Calculated properties

At the PET-OMat-S (machine-learned potential) level, CoNi3Si2 [P21/m] (+3.6% biaxial strain in the (001) plane) shows a volume of 11.3 Å³ per atom.